Calculated properties

formula  case  method  remark  areal density of contacts from the film's Al to the electrode's C [per nm²]  shortest length of contacts from the film's Al to the electrode's C [Å]  mean length of contacts from the film's Al to the electrode's C [Å]
(0001)-oriented wurtzite AlN between short-circuited carbon-terminated TiC(111) electrodes  8 cation planes thick, rock-salt TiC strained to fit the film, abrupt single-domain model, at the interface that the polarization points toward  r²SCAN+rVV10  not checked against measurements  12.0  1.99  1.99